r2SCAN gives CoAsS (space group Pca21) (temperature: 300) a lattice thermal conductivity in its best direction at 300 K by the Boltzmann equation in r2SCAN of 32.23 W/(m K), a lattice thermal conductivity in its worst direction at 300 K by the Boltzmann equation in r2SCAN of 26.96 W/(m K), a ratio of the best direction's lattice thermal conductivity to the worst's at 300 K by the Boltzmann equation in r2SCAN of 1.20, a mean lattice thermal conductivity with one isotope of each element at 300 K by the Boltzmann equation in r2SCAN of 29.65 W/(m K), a mean width of the phonons, as a share of their frequency, at 300 K by the Boltzmann equation in r2SCAN of 0.2 % and a share of the lattice thermal conductivity that is tunnelling between modes at 300 K by the Boltzmann equation in r2SCAN of 0.0 %.
r2SCAN gives LiZnSb (space group F-43m, #216) (temperature: 300, grain: 50) a lattice thermal conductivity in its best direction at 300 K by the Boltzmann equation in r2SCAN of 4.54 W/(m K), a lattice thermal conductivity in its worst direction at 300 K by the Boltzmann equation in r2SCAN of 4.54 W/(m K), a ratio of the best direction's lattice thermal conductivity to the worst's at 300 K by the Boltzmann equation in r2SCAN of 1.00, a mean lattice thermal conductivity with one isotope of each element at 300 K by the Boltzmann equation in r2SCAN of 4.61 W/(m K), a mean width of the phonons, as a share of their frequency, at 300 K by the Boltzmann equation in r2SCAN of 2.2 % and a free path beyond which half of the heat is carried at 300 K by the Boltzmann equation in r2SCAN of 15.3 nm.
r2SCAN predicts that trirutile ZnTa2O6 has a lattice thermal conductivity in its best direction at 300 K by the Boltzmann equation in r2SCAN of 4.53 W/(m K), a free path beyond which half of the heat is carried at 300 K by the Boltzmann equation in r2SCAN of 10.0 nm, a mean lattice thermal conductivity with one isotope of each element at 300 K by the Boltzmann equation in r2SCAN of 4.34 W/(m K) and a share of the heat-carrying phonons' scattering that is by four-phonon collisions at 300 K by the Boltzmann equation in r2SCAN of 13 %.
r2SCAN+rVV10 gives CsPdTe2 (space group C2/m, #12) (temperature: 300) a lattice thermal conductivity in its best direction at 300 K by the Boltzmann equation in r2SCAN of 0.52 W/(m K), a mean lattice thermal conductivity with one isotope of each element at 300 K by the Boltzmann equation in r2SCAN of 0.39 W/(m K), a share of the heat-carrying phonons' scattering that is by four-phonon collisions at 300 K by the Boltzmann equation in r2SCAN of 14 % and a free path beyond which half of the heat is carried at 300 K by the Boltzmann equation in r2SCAN of 9.2 nm.
r2SCAN predicts that perovskite TmRhO3 (temperature: 300) has a lattice thermal conductivity in its best direction at 300 K by the Boltzmann equation in r2SCAN of 2.60 W/(m K), a mean lattice thermal conductivity with one isotope of each element at 300 K by the Boltzmann equation in r2SCAN of 2.35 W/(m K), a share of the heat-carrying phonons' scattering that is by four-phonon collisions at 300 K by the Boltzmann equation in r2SCAN of 32 % and a free path beyond which half of the heat is carried at 300 K by the Boltzmann equation in r2SCAN of 3.2 nm.
r2SCAN+U+rVV10 predicts that O1-NiO2 (temperature: 300) has a lattice thermal conductivity in its best direction at 300 K by the Boltzmann equation in r2SCAN of 415.16 W/(m K), a lattice thermal conductivity in r2SCAN at 300 K in the worst direction of 5.39 W/(m K), a ratio of the lattice thermal conductivity in r2SCAN at 300 K in the best direction to that in the worst of 77.1, a mean lattice thermal conductivity with one isotope of each element at 300 K by the Boltzmann equation in r2SCAN of 339.57 W/(m K), a mean width of the phonons, as a share of their frequency, at 300 K by the Boltzmann equation in r2SCAN of 0.2 % and a free path beyond which half of the heat is carried at 300 K by the Boltzmann equation in r2SCAN of 199.0 nm.
r2SCAN gives LiNbO3-type MgTiO3 (temperature: 300) a lattice thermal conductivity in its best direction at 300 K by the Boltzmann equation in r2SCAN of 12.75 W/(m K), a lattice thermal conductivity in its worst direction at 300 K by the Boltzmann equation in r2SCAN of 12.22 W/(m K), a ratio of the best direction's lattice thermal conductivity to the worst's at 300 K by the Boltzmann equation in r2SCAN of 1.04, a mean lattice thermal conductivity with one isotope of each element at 300 K by the Boltzmann equation in r2SCAN of 12.73 W/(m K), a mean width of the phonons, as a share of their frequency, at 300 K by the Boltzmann equation in r2SCAN of 1.3 % and a share of the lattice thermal conductivity that is tunnelling between modes at 300 K by the Boltzmann equation in r2SCAN of 4 %.
r2SCAN+rVV10 predicts that Mg3BiN (space group Pm-3m, #221) (temperature: 300) has a lattice thermal conductivity in its best direction at 300 K by the Boltzmann equation in r2SCAN of 6.97 W/(m K), a mean lattice thermal conductivity with one isotope of each element at 300 K by the Boltzmann equation in r2SCAN of 7.11 W/(m K), a share of the heat-carrying phonons' scattering that is by four-phonon collisions at 300 K by the Boltzmann equation in r2SCAN of 6 % and a free path beyond which half of the heat is carried at 300 K by the Boltzmann equation in r2SCAN of 32.2 nm.
r2SCAN+rVV10 gives orthorhombic CaBr2 (temperature: 300) a lattice thermal conductivity in its best direction at 300 K by the Boltzmann equation in r2SCAN of 1.73 W/(m K), a lattice thermal conductivity in its worst direction at 300 K by the Boltzmann equation in r2SCAN of 1.38 W/(m K), a ratio of the best direction's lattice thermal conductivity to the worst's at 300 K by the Boltzmann equation in r2SCAN of 1.25, a mean lattice thermal conductivity with one isotope of each element at 300 K by the Boltzmann equation in r2SCAN of 1.58 W/(m K), a mean width of the phonons, as a share of their frequency, in r2SCAN with dispersion forces at 300 K of 3.2 % and a share of the lattice thermal conductivity that is tunnelling between modes in r2SCAN with dispersion forces at 300 K of 7 %.
r2SCAN predicts that Rb3NaGe4 (space group Cmcm) (temperature: 300) has a lattice thermal conductivity in its best direction at 300 K by the Boltzmann equation in r2SCAN of 0.45 W/(m K), a lattice thermal conductivity in its worst direction at 300 K by the Boltzmann equation in r2SCAN of 0.30 W/(m K), a ratio of the best direction's lattice thermal conductivity to the worst's at 300 K by the Boltzmann equation in r2SCAN of 1.52, a mean lattice thermal conductivity with one isotope of each element at 300 K by the Boltzmann equation in r2SCAN of 0.36 W/(m K), a mean width of the phonons, as a share of their frequency, in r2SCAN at 300 K of 6.0 % and a share of the lattice thermal conductivity that is tunnelling between modes in r2SCAN at 300 K of 36 %.
r2SCAN predicts that KTa(BO3)2 (space group R-3, #148) (temperature: 300) has a lattice thermal conductivity in its best direction at 300 K by the Boltzmann equation in r2SCAN of 4.36 W/(m K), a mean lattice thermal conductivity with one isotope of each element at 300 K by the Boltzmann equation in r2SCAN of 3.27 W/(m K), a share of the heat-carrying phonons' scattering that is by four-phonon collisions at 300 K by the Boltzmann equation in r2SCAN of 20 % and a free path beyond which half of the heat is carried at 300 K by the Boltzmann equation in r2SCAN of 12.2 nm.
r2SCAN+rVV10 gives Cs2NiSb2 (space group Cmcm, #63) (temperature: 300) a lattice thermal conductivity in its best direction at 300 K by the Boltzmann equation in r2SCAN of 0.61 W/(m K), a mean lattice thermal conductivity with one isotope of each element at 300 K by the Boltzmann equation in r2SCAN of 0.44 W/(m K), a share of the heat-carrying phonons' scattering that is by four-phonon collisions at 300 K by the Boltzmann equation in r2SCAN of 26 % and a free path beyond which half of the heat is carried at 300 K by the Boltzmann equation in r2SCAN of 3.9 nm.